NbSbO₅ in Cc by r²SCAN → calculated density 5.93 g/cm³, cohesive energy 5.48 eV atom⁻¹
Fe3CoGa in Cm by r²SCAN → G 79 GPa, modulus of elasticity 204 GPa
Mg₂CaAsP in P2₁/m by r²SCAN → net spin moment 0.0 μB per atom
NaCoGa₆ intermetallic in P4/mmm, (103) surface plane, nonmagnetic calculation by r²SCAN → surface energy per unit area 0.8 J m⁻²
PdZr₂Te₄ (palladium zirconium telluride) in C2/m by r²SCAN → bulk elastic modulus 57 GPa
La3Si in Cmcm, (170) surface by r²SCAN → surface energy per unit area 0.8 J m⁻²
CsRbAu intermetallic in R3m by r2SCAN+rVV10 → calculated density 3.83 g/cm³, cohesive energy 1.95 eV atom⁻¹, density of states at the Fermi level 0.701 per eV per atom
RaHfTe3 in Cmcm by HSE → calculated Eg 0.3 eV
VMoAl₃Si (vanadium molybdenum aluminum silicide) in Pc by GGA-PBEsol → net spin moment 0.0 μB per atom
βII-VLi₃O₄(010) slab by GGA-PBEsol → ionization energy 6.3 eV
SrGeF6 in P42/m by r²SCAN → ΔHf -3.3 eV atom⁻¹
BiSe (bismuth selenide) in R3m by r2SCAN+D4 → net spin moment 0.0 μB per atom